First-principles data

According to r2SCAN+U, monoclinic Sr4MnO5 [C2/m] has a volume of 16.9 Å³/atom.
At the r2SCAN+U+rVV10 level, HgV2I4 [Fd-3m] shows an energy of formation of -0.36 eV/atom.